SrCuMnGe2 (space group F222, No. 22), chemically ordered, F222 | PBEsol (remark: not the ground state) | average DOS within approximately ±0.4 eV of the Fermi level: 0.571 states/eV per atom | spin polarization near the Fermi level: -3.06 % | largest on-site spin moment: 2.848 Bohr magnetons | energy per atom referenced to the I-4m2 atomic arrangement: 11.18 meV atom⁻¹
Ni8AuCuSn2 (space group P3m1, No. 156) | WC | average DOS within approximately ±0.4 eV of the Fermi level: 1.067 states/eV per atom
MoCoSi (space group Pnma, No. 62) | HSE06 | average DOS within approximately ±0.4 eV of the Fermi level: 0.495 states/eV per atom
LaCo2P (space group Cmmm), no spin | optB88-vdW | average DOS within approximately ±0.4 eV of the Fermi level: 0.820 states/eV per atom
Ru4FeAl3 (space group P4/mmm, No. 123), -2.25% [001] uniaxial strain, lateral dimensions fixed | MS-PBEl | average DOS within approximately ±0.4 eV of the Fermi level: 0.555 states/eV per atom | largest on-site spin moment: 2.292 Bohr magnetons
CrPt (space group Pmma, No. 51), -1% isotropic strain within the (001) plane | PBEsol | average DOS within approximately ±0.4 eV of the Fermi level: 0.837 states/eV per atom | largest on-site spin moment: 1.383 Bohr magnetons | energy difference ΔE with respect to the unstrained lattice: 4.211 meV atom⁻¹ | average in-plane stress (σ_xx + σ_yy)/2 (tensile > 0): -5.250 GPa [expt.: unstrained CrPt (CuAuI type, P4/mmm): ordered moment 2.24 μB (for Cr, 300 K, atomically ordered)]
W5TiN6 (space group P3m1, No. 156) | HSE06 | average DOS within approximately ±0.4 eV of the Fermi level: 0.433 states/eV per atom
LiCa5Hg5Sn (space group Imm2, No. 44) | r2SCAN+D3(BJ)-ATM | average DOS within approximately ±0.4 eV of the Fermi level: 0.474 states/eV per atom
Ir4CuAuZn6 (space group C2/m, No. 12), chemically ordered, Immm | r2SCAN+SOC | average DOS within approximately ±0.4 eV of the Fermi level: 0.252 states/eV per atom | energy per atom referenced to the C2/m atomic arrangement: -3.237 meV atom⁻¹
TaPt4S6Se4 (space group P3m1) | HSE06 | average DOS within approximately ±0.4 eV of the Fermi level: 0.116 states/eV per atom
Au7AgCuSn3 (space group Imm2, No. 44), uniaxially strained by +2.4% along [010] | LDA | average DOS within approximately ±0.4 eV of the Fermi level: 0.300 states/eV per atom
HfZrNi8As4 (space group Cmmm, No. 65), +2% isotropic strain within the (100) plane | r²SCAN | average DOS within approximately ±0.4 eV of the Fermi level: 0.704 states/eV per atom | energy difference ΔE with respect to the unstrained lattice: 9.059 meV atom⁻¹ | average in-plane stress (σ_xx + σ_yy)/2 (tensile > 0): 5.643 GPa
Nb4MoGa (space group P4/mcc, No. 124) | LDA | average DOS within approximately ±0.4 eV of the Fermi level: 1.112 states/eV per atom
SrRh2SiGe (space group Fmm2, No. 42), chemically ordered, I4mm | SG4 | average DOS within approximately ±0.4 eV of the Fermi level: 0.353 states/eV per atom
Sc4CSeS2 (space group Cmme) | HSE06 | average DOS within approximately ±0.4 eV of the Fermi level: 0.298 states/eV per atom
Ba4CoNi3Ga8 (space group Cm, No. 8) | HSEsol | average DOS within approximately ±0.4 eV of the Fermi level: 0.497 states/eV per atom
Nb3HfO8 (space group Pmmm, No. 47), uniaxially strained by -2% along [100] | r²SCAN | average DOS within approximately ±0.4 eV of the Fermi level: 0.374 states/eV per atom | energy difference ΔE with respect to the unstrained lattice: 3.891 meV atom⁻¹ | stress along the uniaxial loading direction (positive for tension): -5.293 GPa
BaSrIrO4 (space group Cmmm) | mBEEF (remark: doubtful: the cells may be in different spin or electronic states, so their differences needn't come from the stated change) | average DOS within approximately ±0.4 eV of the Fermi level: 0.452 states/eV per atom
Pd3Se4 (space group Fd-3m, No. 227) | HSE12s | average DOS within approximately ±0.4 eV of the Fermi level: 0.348 states/eV per atom
AlGaNAs (space group Pmm2, No. 25), ordered Pmm2 structure with 44% unlike-atom pairs | MS0 | average DOS within approximately ±0.4 eV of the Fermi level: 0.118 states/eV per atom
VFeCoGa (space group P4222, No. 93) | v2-sregTM | average DOS within approximately ±0.4 eV of the Fermi level: 0.531 states/eV per atom | spin polarization near the Fermi level: 57.55 % | largest on-site spin moment: 1.023 Bohr magnetons
BaCa2Zn11 (space group Immm) | LDA | average DOS within approximately ±0.4 eV of the Fermi level: 0.359 states/eV per atom
Cr3PtAu4 (space group P2/m), +2.4% uniaxial strain along [100], other dimensions held | r²SCAN | average DOS within approximately ±0.4 eV of the Fermi level: 0.522 states/eV per atom | largest on-site spin moment: 3.861 Bohr magnetons | energy difference ΔE with respect to the unstrained lattice: 6.831 meV atom⁻¹ | stress along the uniaxial loading direction (positive for tension): 5.295 GPa
In2B4PSb5 (space group P3m1, No. 156), (0001)-plane biaxial strain: +1.5%, cell clamped out of plane | LDA | average DOS within approximately ±0.4 eV of the Fermi level: 0.348 states/eV per atom